Calculated properties

Calculations on the 96 O atoms in melt-quenched amorphous InGaZnO<sub>4</sub> (quench rate 3 K/ps) (melt-quench model no. 4, without defects) with DFT (r2SCAN) (remark: not checked against measurements; a learned potential made the glass) yield a one-sigma scatter of initial-state 1s BE shifts among O atoms of 0.34 eV, a lowest O 1s binding energy relative to the mean over O atoms (initial state) of -0.72 eV and an initial-state E<sub>B</sub>,max − ⟨E<sub>B</sub>⟩ for the O 1s level of these atoms of 0.93 eV.
Calculations on the mean line of the regular O atoms inside the amorphous SiO2 in a stack of SiO<sub>2</sub>/strained-Si<sub>0.5</sub>Ge<sub>0.5</sub>(001) (in-plane lattice constant of Si) with PBEsol on HSE06 geometries (remark: one small model of the interface; the alloy is an ordered stand-in) yield an RMS deviation of per-atom initial-state O 1s shifts from their mean of 0.15 eV.
Calculations on the mean line of the regular O atoms inside the amorphous Al2O3 in a stack of overlayer of Al<sub>2</sub>O<sub>3</sub> on (001)-oriented In<sub>0.5</sub>Ga<sub>0.5</sub>As terminated by arsenic atoms with PBEsol on HSE06 geometries (remark: one small model of the interface; the alloy is an ordered stand-in) yield an RMS deviation of per-atom initial-state O 1s shifts from their mean of 0.48 eV.
Calculations on the mean line of the regular O atoms inside the amorphous Al2O3 in a stack of Al<sub>2</sub>O<sub>3</sub> layer on the (0001) surface of GaN with PBEsol on HSE06 geometries (remark: one small model of the interface; the glass has partly ordered) yield an RMS deviation of per-atom initial-state O 1s shifts from their mean of 0.40 eV.
With PBEsol on HSE06 geometries, we obtain for the mean line of the regular O atoms inside the amorphous HfO2 in a stack of HfO2/SiO2 on Si(110) (remark: one small model of the interface) an RMS deviation of per-atom initial-state O 1s shifts from their mean of 0.32 eV.
Calculations on the 90 O atoms in amorphous InZnO_x (In/Zn = 1/1) (melt-quench model no. 2, without defects) with DFT (r2SCAN) (remark: not checked against measurements; a learned potential made the glass) yield a one-sigma scatter of initial-state 1s BE shifts among O atoms of 0.25 eV, a lowest O 1s binding energy relative to the mean over O atoms (initial state) of -0.52 eV and an initial-state E<sub>B</sub>,max − ⟨E<sub>B</sub>⟩ for the O 1s level of these atoms of 0.64 eV.
Calculations on the 96 O atoms in amorphous mixed oxide of indium, gallium and zinc in the atomic proportions 4:2:3 (melt-quench model no. 5, without defects) with DFT (r2SCAN) (remark: not checked against measurements; a learned potential made the glass) yield a one-sigma scatter of initial-state 1s BE shifts among O atoms of 0.40 eV, a lowest O 1s binding energy relative to the mean over O atoms (initial state) of -1.20 eV and an initial-state E<sub>B</sub>,max − ⟨E<sub>B</sub>⟩ for the O 1s level of these atoms of 1.41 eV.